Computed values

[r²SCAN] trilayer nickelate La₄Ni₃O₈, As dopant on an O site (site 1 of 3), 1 out of 16 (remark: doubtful: the cells may differ in a second way, such as a distortion that only some of them made, so their differences needn't come from the stated change): average DOS within approximately ±0.4 eV of the Fermi level = 0.155 states/eV per atom, spin polarisation in the vicinity of the Fermi level = -26.30 %, total spin magnetic moment of the cell = 4.402 μB, maximum atom-resolved spin moment = 1.263 μB
[r2SCAN+SOC] ZrTi₂In₅ [I4/mmm, No. 139]: average DOS within approximately ±0.4 eV of the Fermi level = 0.517 states/eV per atom
[HSE] Sr₂Pd₃InGe₄ [C222, No. 21], Si dopant on a Ge site (site 2 of 3), 1 out of 12: average DOS within approximately ±0.4 eV of the Fermi level = 0.344 states/eV per atom
[SG4] ZrAuGe2 [P4/mmm], neutral Zr vacancy, 32-atom cell: average DOS within approximately ±0.4 eV of the Fermi level = 0.491 states/eV per atom
[r2SCAN-L] Fe₅CoSi₂ [P4̄m2, No. 115], Pt dopant on a Co site, 1 out of 4: average DOS within approximately ±0.4 eV of the Fermi level = 0.633 states/eV per atom, spin polarisation in the vicinity of the Fermi level = -6.36 %, total spin magnetic moment of the cell = 42.87 μB, maximum atom-resolved spin moment = 2.600 μB
[r2SCAN+SOC] Y2ZrZn3 [P-3m1]: average DOS within approximately ±0.4 eV of the Fermi level = 0.851 states/eV per atom
[GGA-PBEsol] Sr₅Ga₂ [C2/c, No. 15]: average DOS within approximately ±0.4 eV of the Fermi level = 1.063 states/eV per atom
[MS-B86bl] Hf₃Ta₂NbC₆ [P1̄, No. 2]: average DOS within approximately ±0.4 eV of the Fermi level = 0.270 states/eV per atom